DFT results

| compound | symmetry | theory | shear modulus [GPa] | Young's modulus [GPa] |
|---|---|---|---|---|
| CsBi | P21/c | r2SCAN+rVV10 | 5 | 13 |